Calculated properties

Crystal & Case & Method & Remark & Result \\
\hline
reaction H2* + Cl* → HCl* + H* on Si-terminated C54-TiSi2(111) & - & harmonic transition-state theory on r²SCAN+rVV10//rev-vdW-DF2 & the same calculation in rev-vdW-DF2 missed its lab check on barriers; DFT didn't follow the whole path & log10 of the forward rate constant in s⁻¹ (200 °C, per site at unit coverages) 0.3; log10 of the forward rate constant in s⁻¹ (300 °C, per site at unit coverages) 1.9; log10 of the forward rate constant in s⁻¹ (400 °C, per site at unit coverages) 3.0; log10 of the backward rate constant in s⁻¹ (300 °C, per site at unit coverages) 9.0 \\
reaction Ru(dmbd)(CO)3* → Ru(CO)3* + dmbd* on Ru(0001) precovered with 7.5 NH per nm² & 1.59 nm² cell, dmbd: 2,3-dimethylbutadiene & harmonic transition-state theory on RPBE//rev-vdW-DF2 & a lower path may have been missed; only an estimate, as no saddle converged; may be too fast, as any rise to the separated fragments isn't counted; the reactant is unbound in this method, so this means little & log10 of the forward rate constant in s⁻¹ (200 °C) 12.9; log10 of the forward rate constant in s⁻¹ (300 °C) 13.1; log10 of the forward rate constant in s⁻¹ (400 °C) 13.1 \\
the reaction Si(CH3)2(OC(CH3)(CHC(CH3)(O)))* → Si(CH3)(OC(CH3)(CHC(CH3)(O)))* + CH3* on Mo(110) & - & harmonic transition-state theory on RPBE//rev-vdW-DF2 & - & log10 of the forward rate constant in s⁻¹ (200 °C) 7.2; log10 of the forward rate constant in s⁻¹ (300 °C) 8.2; log10 of the forward rate constant in s⁻¹ (400 °C) 8.9; log10 of the backward rate constant in s⁻¹ (300 °C, per site at unit coverages) 4.3 \\
the reaction Ni(EtCp)* → Ni(cyclo[C(CHCH3)CHCHCHCH])* + H* on Ni-terminated δ-Ni2Si(100) (axes b < a < c) & - & harmonic transition-state theory on optB88-vdW//rev-vdW-DF2 & the same calculation in rev-vdW-DF2 missed its lab check on barriers; the barrier may be too low, as DFT didn't follow the whole path & log10 of the forward rate constant in s⁻¹ (200 °C) 10.8; log10 of the forward rate constant in s⁻¹ (300 °C) 11.2; log10 of the forward rate constant in s⁻¹ (400 °C) 11.5; log10 of the backward rate constant in s⁻¹ (300 °C, per site at unit coverages) 8.4 \\
elementary step Ti(NH$_{2}$)Br$_{3}$* → TiBr$_{3}$* + NH$_{2}$* on TiN(100) with mixed N/Ti termination & - & harmonic transition-state theory on r²SCAN+rVV10//rev-vdW-DF2 & the same calculation in rev-vdW-DF2 missed its lab check on barriers & log10 of the forward rate constant in s⁻¹ (200 °C) -4.4; log10 of the forward rate constant in s⁻¹ (300 °C) -1.2; log10 of the forward rate constant in s⁻¹ (400 °C) 1.0; log10 of the backward rate constant in s⁻¹ (300 °C, per site at unit coverages) 10.6 \\
the reaction AlH(CH3)2I* → Al(CH3)2I* + H* on Al-terminated Al3Ti(110) & - & harmonic transition-state theory on RPBE//rev-vdW-DF2 & a bond is so stretched that an adsorbate may be little more than its pieces & log10 of the forward rate constant in s⁻¹ (200 °C) 11.2; log10 of the forward rate constant in s⁻¹ (300 °C) 11.4; log10 of the forward rate constant in s⁻¹ (400 °C) 11.5 \\
C6* (chain) → CCCCC* + C* on Si-terminated TaSi$_{2}$(10$\bar{1}$2) & chain-C6: a chain of bare carbon atoms & harmonic transition-state theory on rev-vdW-DF2 & this method missed its lab check on barriers; the surface itself rearranges & log10 of the forward rate constant in s⁻¹ (200 °C) -6.5; log10 of the forward rate constant in s⁻¹ (300 °C) -3.0; log10 of the forward rate constant in s⁻¹ (400 °C) -0.5; log10 of the backward rate constant in s⁻¹ (300 °C, per site at unit coverages) 4.1 \\
the reaction Mo((CH3)3CN)(N(CH3)2)2* → Mo(N(CH3)2)2* + (CH3)3CN* on Si-terminated hexagonal MoSi2(10-11) & - & harmonic transition-state theory on rev-vdW-DF2 & this method missed its lab check on barriers; the saddle has no imaginary mode on a rigid slab & log10 of the forward rate constant in s⁻¹ (200 °C) 8.6; log10 of the forward rate constant in s⁻¹ (300 °C) 9.4; log10 of the forward rate constant in s⁻¹ (400 °C) 9.9; log10 of the backward rate constant in s⁻¹ (300 °C, per site at unit coverages) 0.9 \\
surface reaction Al(CH$_{3}$CH(CH$_{2}$)CH$_{3}$)2F(ads) → Al(CH$_{3}$CH(CH$_{2}$)CH$_{3}$)F(ads) + CH$_{3}$CH(CH$_{2}$)CH$_{3}$(ads) on RhAl(110) with mixed Al/Rh termination & - & harmonic transition-state theory on optB88-vdW//rev-vdW-DF2 & the same calculation in rev-vdW-DF2 missed its lab check on barriers & log10 of the forward rate constant in s⁻¹ (200 °C) 7.4; log10 of the forward rate constant in s⁻¹ (300 °C) 8.4; log10 of the forward rate constant in s⁻¹ (400 °C) 9.1; log10 of the backward rate constant in s⁻¹ (300 °C, per site at unit coverages) 8.2; log10 of the reaction probability per collision from the gas (300 °C) 0.0 \\
the reaction SiCl3OC(CH3)(CHC(CH3)(O))* → SiCl2OC(CH3)(CHC(CH3)(O))* + Cl* on Co/Si-terminated CoSi(100) & - & harmonic transition-state theory on r²SCAN+rVV10//rev-vdW-DF2 & the same calculation in rev-vdW-DF2 missed its lab check on barriers; a lower, chelated state may have been missed; the slab's lower magnetic state isn't used & log10 of the forward rate constant in s⁻¹ (200 °C) 4.8; log10 of the forward rate constant in s⁻¹ (300 °C) 6.2; log10 of the forward rate constant in s⁻¹ (400 °C) 7.2 \\
reaction Rh(CH2CCH2)* → Rh* + CH2CCH2* on Si-terminated MnP-type RhSi(011) (axes b < a < c) & - & harmonic transition-state theory on RPBE//rev-vdW-DF2 & a much lower path may exist & log10 of the forward rate constant in s⁻¹ (200 °C) 1.1; log10 of the forward rate constant in s⁻¹ (300 °C) 3.3; log10 of the forward rate constant in s⁻¹ (400 °C) 4.8; log10 of the backward rate constant in s⁻¹ (300 °C, per site at unit coverages) 7.5 \\
Ir(211)-mediated conversion of Ir(acac)(CO)* to Ir(CO)* and acac* & acac: acetylacetonate & harmonic transition-state theory on r²SCAN+rVV10//rev-vdW-DF2 & the same calculation in rev-vdW-DF2 missed its lab check on barriers; the barrier may be too low, as DFT didn't follow the whole path & log10 of the forward rate constant in s⁻¹ (200 °C) 9.4; log10 of the forward rate constant in s⁻¹ (300 °C) 10.3; log10 of the forward rate constant in s⁻¹ (400 °C) 10.9; log10 of the backward rate constant in s⁻¹ (300 °C, per site at unit coverages) 5.8 \\
reaction Co(CH3CH(CH2)CH3)(tmeda)Cl* → Co(tmeda)Cl* + CH3CH(CH2)CH3* on Al/Co-terminated CoAl(110) & tmeda: tetramethylethylenediamine & harmonic transition-state theory on RPBE//rev-vdW-DF2 & a bond is so stretched that an adsorbate may be little more than its pieces; the barrier may be far too high, as the path may not begin at the reactant's lowest pose & log10 of the forward rate constant in s⁻¹ (200 °C) 7.1; log10 of the forward rate constant in s⁻¹ (300 °C) 8.1; log10 of the forward rate constant in s⁻¹ (400 °C) 8.8 \\
the reaction Al(C2H5)2F* → Al(C2H5)2* + F* on Al-terminated RuAl(100) & - & harmonic transition-state theory on optB88-vdW//rev-vdW-DF2 & the same calculation in rev-vdW-DF2 missed its lab check on barriers & log10 of the forward rate constant in s⁻¹ (200 °C) 3.3; log10 of the forward rate constant in s⁻¹ (300 °C) 5.1; log10 of the forward rate constant in s⁻¹ (400 °C) 6.3; log10 of the backward rate constant in s⁻¹ (300 °C, per site at unit coverages) 10.9; log10 of the reaction probability per collision from the gas (300 °C) 0.0 \\
surface dissociation step SiH$_{2}$SiH$_{2}$(ad) → 2 SiH$_{2}$(ad) on NiSi(111), Ni/Si termination & - & harmonic transition-state theory on rev-vdW-DF2 & this method missed its lab check on barriers & log10 of the forward rate constant in s⁻¹ (200 °C) 10.4; log10 of the forward rate constant in s⁻¹ (300 °C) 10.8; log10 of the forward rate constant in s⁻¹ (400 °C) 11.1; log10 of the backward rate constant in s⁻¹ (300 °C, per site at unit coverages) 10.1 \\
the reaction CH2CH* → CH2* + CH* on Mo/N-terminated β-Mo2N(001) & - & harmonic transition-state theory on RPBE//rev-vdW-DF2 & - & log10 of the forward rate constant in s⁻¹ (200 °C) 6.1; log10 of the forward rate constant in s⁻¹ (300 °C) 7.2; log10 of the forward rate constant in s⁻¹ (400 °C) 8.1; log10 of the backward rate constant in s⁻¹ (300 °C, per site at unit coverages) 1.9 \\